NbP (Pnma, orthorhombic) by hybrid DFT (HSE06) => density of electronic states g(E) within roughly 0.4 eV on either side of the Fermi level 0.353 states/eV per atom
MnAcTeO6 (P-31c, trigonal) by DFT (r2SCAN) (remark: doubtful: the average over energy may be far from the value at the Fermi level itself, and can even change the other way) => density of electronic states g(E) within roughly 0.4 eV on either side of the Fermi level 0.272 states/eV per atom
Pd8Co2MnFe (P-31m, trigonal) by DFT (r2SCAN) => density of electronic states g(E) within roughly 0.4 eV on either side of the Fermi level 0.760 states/eV per atom, spin polarization P close to the Fermi level -54.37 %, maximum site-projected spin moment 4.040 μB
Ca2LuNi7P3 (I-4m2) by DFT (PBEsol) => density of electronic states g(E) within roughly 0.4 eV on either side of the Fermi level 0.486 states/eV per atom, isotropic shear modulus μ (Hill approximation) 57.02 GPa, aggregate Young's modulus Y (VRH) 150.1 GPa, C11 206.8 GPa, C12 84.81 GPa, C13 109.8 GPa
Pt2NiCo21 (Immm, orthorhombic), at 3 GPa by DFT (PBEsol) => density of electronic states g(E) within roughly 0.4 eV on either side of the Fermi level 1.135 states/eV per atom, spin polarization P close to the Fermi level -59.14 %, maximum site-projected spin moment 1.738 μB
Re4Se3Te5 (Cm) by rev-vdW-DF2 => density of electronic states g(E) within roughly 0.4 eV on either side of the Fermi level 0.349 states/eV per atom
Pt3Co3ReMn2V3 (P-1, triclinic), +1.5% equibiaxial strain in (100), other strain components zero by DFT (r2SCAN) (remark: doubtful) => density of electronic states g(E) within roughly 0.4 eV on either side of the Fermi level 0.716 states/eV per atom, spin polarization P close to the Fermi level -40.47 %, maximum site-projected spin moment 3.655 μB, E_strain 8.264 meV per atom, mean in-plane normal stress in the tension-positive convention 6.245 GPa
Cr2Ba3O8 (R-3m, rhombohedral), (10-10)-plane biaxial strain: +2.25% by AM05 => density of electronic states g(E) within roughly 0.4 eV on either side of the Fermi level 0.406 states/eV per atom, spin polarization P close to the Fermi level 95.22 %, maximum site-projected spin moment 0.860 μB
Sc4Si5Ge3 (Cm, monoclinic) by hybrid DFT (HSE06) => density of electronic states g(E) within roughly 0.4 eV on either side of the Fermi level 0.326 states/eV per atom
MoVB2 (Cm, monoclinic) by DFT (r2SCAN) => density of electronic states g(E) within roughly 0.4 eV on either side of the Fermi level 0.426 states/eV per atom, ΔE vs. Amm2 order 14.55 meV per atom
MoCoGe (Pnma), at 4 GPa by optB88-vdW => density of electronic states g(E) within roughly 0.4 eV on either side of the Fermi level 0.895 states/eV per atom
GaAlCu6Sr4 (Fmm2, orthorhombic), at the lattice parameters of Sr4Au6AlGa by DFT (PBEsol) => density of electronic states g(E) within roughly 0.4 eV on either side of the Fermi level 0.585 states/eV per atom